Calculated properties

At the DFT-r2SCAN level, an In_i (q = 0) center in ordered In0.125Ga0.75Al0.125N [F-43m] (32-atom host supercell) shows a max. displacement of host atoms of 1.951 angstrom.